DFT results

Formula  Theory  Remark  Formation energy E_f [eV per atom]
amorphous Si0.8Ta0.2O1.8N0.2  r²SCAN  a learned potential made the glass  -2.688
amorphous Si0.36Ta0.35La0.29O1.402N0.419  r²SCAN  a learned potential made the glass  -2.701
amorphous As51Sb9S40  r2SCAN+D3  a learned potential made the glass  -0.023
amorphous As31Sb15Se54  r2SCAN+D3  a learned potential made the glass  -0.067
amorphous Ge39Si8Te31.3Se21.7  r2SCAN+D3  a learned potential made the glass  -0.043
amorphous 50.4Al2O3-27.6MgO-12.2La2O3-9.8SiO2 (mol%)  r²SCAN  a learned potential made the glass  -3.176
amorphous 67.6Al2O3-22.9La2O3-9.5SiO2 (mol%)  r²SCAN  a learned potential made the glass  -3.284
amorphous 38.9Al2O3-61.1SiO2 (mol%)  r²SCAN  a learned potential made the glass  -2.999
amorphous Sb19Se40.5Te40.5  r2SCAN+D3  a learned potential made the glass  -0.014
amorphous Si48La47Ti5 oxide  r²SCAN  a learned potential made the glass  -3.350
amorphous Si0.91Ti0.09O1.505N0.33  r²SCAN  a learned potential made the glass  -2.520
amorphous 23.8Al2O3-34SiO2-29.9MgO-12.2La2O3 (mol%)  r²SCAN  a learned potential made the glass  -3.158
amorphous Sb23Si6Se63.9S7.1  r2SCAN+D3  a learned potential made the glass  -0.163
amorphous Si0.73La0.27O0.972N0.596  r²SCAN  a learned potential made the glass  -2.384
Si0.61La0.22Y0.17O0.96N0.56 glass  r²SCAN  a learned potential made the glass  -2.515
amorphous Si0.58Ta0.28Al0.14O1.455N0.41  r²SCAN  a learned potential made the glass  -2.446